Calculated properties

1. exchange reaction GeCl₄(g) + AlI₃(g) → GeCl₃I(g) + AlClI₂(g): ωB97X-D3(BJ) length of the newly formed Ge–I bond in the first product 2.45 Å, Ge–I Mayer bond order in the first product (new bond) 1.11, q_Hirshfeld(Ge) in product 1 0.36 e
2. gaseous GeI4⁻, doublet, anion of: germanium tetraiodide: ωB97X-D3(BJ) Ge–I distance (center to ligand) 2.634 Å, smallest I–Ge–I bond angle 109 degrees, largest angle subtended at Ge by two I atoms 110 degrees
3. gaseous GeI: PBE0-D3(BJ) (remark: spin-orbit coupling is treated only roughly) r(Ge-I) between the central atom and the ligand 2.525 Å, IAO partial charge of the central Ge atom 0.11 e, net atomic charge of the central germanium atom by Bader partitioning 0.40 e
4. gaseous GeI4, name: germanium tetraiodide: ωB97X-D3(BJ) Ge–I distance (center to ligand) 2.467 Å, smallest I–Ge–I bond angle 109 degrees, largest angle subtended at Ge by two I atoms 110 degrees